First-principles data

Within HSE06, TiTaPtAl₃ [Amm2] (remark: doubtful: it includes the strain energy of another functional's geometry) is found to have a ΔHf of -0.64 eV/atom.
A neutral La-on-Pt antisite (site 1 of 2) in La5Pt2Sn [Fmmm] (32-atom cell) was studied in r²SCAN+SOC, where its average DOS within approximately ±0.4 eV of the Fermi level equals 0.952 states/eV per atom.
Within mBEEF, the Lu_Ba defect (12-fold site) in Ba₃SrNb₂O₉ [P-3m1] (1 in 9) (remark: doubtful: it includes the strain energy of another functional's geometry) is found to have a substitutional energy of 2.27 eV.
Within PBEsol, Pb2SSe [Fmmm] is found to have a ΔHf of -0.55 eV/atom.
Within r2SCAN, Mn substituting for Fe in FeAl6 [Cmcm] (1 in 4) is found to have a cell parameter a of 7.403 Å, a lattice constant b of 6.400 Å, a c-axis length of 8.707 Å, an average nearest-neighbor distance at the 10-coordinate dopant site of 2.522 Å and a volume change per atom of 0.442 %.
Within PBEsol, ordered CdAl₀.₅Ga₀.₅BiTe [Pm] is found to have an energy of mixing ΔE_mix (reference states: CdGaBiTe and CdAlBiTe, both in space group R3m) of 0.882 meV per atom.
Within r²SCAN+SOC, the (100) surface of Mg4CuIn [C2/c] (7.6 Å film) is found to have an average DOS within approximately ±0.2 eV of the Fermi level of 0.507 states/eV per atom.
Within r2SCAN, the Ge_P defect in chalcopyrite MgSiP₂ (1 in 20) is found to have a net μ_spin per cell of 1 Bohr magnetons and a maximum atom-resolved spin moment of 0.251 Bohr magnetons.
LiCu₂TaSe₂S₂ [P2] was studied in PBEsol (remark: doubtful), where its me* equals 0.96 m_0.
Fe6GaGe [Fm-3m] was studied in PBEsol, where its total magnetic moment per atom equals 1.67 Bohr magnetons per atom.
Within PBEsol, a neutral O interstitial in Cs2InCrBr6 [Fm-3m] (30-atom cell) (remark: not the ground state; doubtful: two programs disagree under PBEsol) is found to have a maximum atom-resolved spin moment of 3.526 Bohr magnetons.
Within PBEsol, a (10-10)-oriented TaMo₅ surface [P-3m1] (3.9 Å film) is found to have an E_surf of 3.27 J/m^2.
Within PBEsol, CaMgSn₂P₄O₁₆ [C2/m] is found to have a median optical transition energy of 10.87 eV and an energy of mixing ΔE_mix (reference states: CaSnP₂O₈ and MgSnP₂O₈, both in space group C2/m) of 17.76 meV per atom.
Within PBEsol, the V_Mg⁰ defect in Mg₂Rh₅NiB₂ [P4/mbm] (40-atom cell, from the pure elements) is found to have a formation enthalpy of 3.21 eV.
Within PBEsol, the Cr_V defect in HfVF₆ [Fm-3m] (1 in 4) is found to have a substitutional energy of 1.18 eV.
The Cl_N defect (next to 3 Mo and 3 V) in V₃Mo₅N₈ [P-3m1] (1 in 16) was studied in HSE06, where its substitutional energy equals 2.38 eV.
a (10-10)-oriented RhCu₅ surface [R32] (5.1 Å film) was studied in r²SCAN+SOC (remark: doubtful: it includes the strain energy of another functional's geometry), where its E_surf equals 1.94 J/m^2.
Within LDA, the Te_Cl defect in teepleite (Na₂H₄BO₄Cl) (1 in 4) (remark: doubtful: it includes the strain energy of another functional's geometry) is found to have a substitutional energy of 4.58 eV.
A neutral N vacancy (next to 3 In and 1 Y) in YIn6GaN8 [P-42m] (32-atom cell) was studied in HSE06 (remark: doubtful), where its calculated width of the largest electronic gap close to EF equals 1.287 eV, its net μ_spin per cell equals 0.250 Bohr magnetons and its maximum atom-resolved spin moment equals 0.037 Bohr magnetons.
The (100) surface of Cs2OsCl5Br [I4mm] (3.6 Å film) was studied in HSE06, where its total magnetic moment per atom equals 0.22 Bohr magnetons per atom.
Within HSEsol, a (10-10)-oriented SrLa₂Cu₆ surface [P6/mmm] (6.4 Å film) is found to have a work function φ of 3.26 eV.
Within r2SCAN, a (10-10)-oriented HfPdIn surface [P-62m] (6.6 Å film) is found to have an average DOS within approximately ±0.2 eV of the Fermi level of 0.849 states/eV per atom.
Within r²SCAN+rVV10, the (11-20) surface of PdTe [R3m] (5.5 Å film) (remark: doubtful: it includes the strain energy of another functional's geometry) is found to have an E_surf of 0.67 J/m^2.
a (110)-oriented Sc₅Ru₄Au surface [P4/mmm] (9.1 Å film) was studied in PET-MAD-S 1.6 (machine-learned potential), where its E_surf equals 1.99 J/m^2.
The Ni_Co⁰ defect (next to 11 Co and 1 Ni) in Co₈Ni [I4/mmm] (27-atom cell, Co-rich) was studied in PBEsol, where its formation enthalpy equals -0.22 eV.
A neutral Ba vacancy (13-fold site) in Ba2S [P4/nmm] (24-atom cell, S-rich) was studied in r2SCAN, where its formation enthalpy equals -1.10 eV.
ordered Cs₀.₅K₁.₅H₂SSe [P1] was studied in r2SCAN, where its me* equals 0.40 m_0.
The (100) surface of YPd2Si [Pnma] (7.3 Å film) was studied in r2SCAN, where its calculated energy band gap equals 0.00 eV.
Within PBEsol, a neutral Eu vacancy in EuRhSi3 [I4mm] (25-atom cell) is found to have an average DOS within approximately ±0.4 eV of the Fermi level of 1.177 states/eV per atom, a near-EF spin polarization of 66.51 %, a net μ_spin per cell of 26.5 Bohr magnetons and a maximum atom-resolved spin moment of 6.599 Bohr magnetons.
Within HSE06, a (100)-oriented SrScSn surface [P4/nmm] (11.9 Å film) is found to have an average DOS within approximately ±0.2 eV of the Fermi level of 0.827 states/eV per atom.
Within r²SCAN+rVV10, ZrSnTe₁₀ [Amm2] (remark: doubtful: the cell and its end members may not have kept one structure) is found to have an energy of mixing ΔE_mix (reference states: ZrTe₅ and SnTe₅, both in space group Cmcm) of 14.84 meV per atom.
A sheet of InAlCl6 [C2] (1 layer) was studied in r²SCAN+rVV10, where its electron affinity equals 3.68 eV.